Simulation summary

According to DFT-PBEsol, BeZnSe2 (space group Pna21) has a volume of 19.4 Å³ per atom.
According to DFT-PBEsol, ordered InSn₀.₅Ge₀.₅As (space group P1) has a volume of 24.7 Å³ per atom.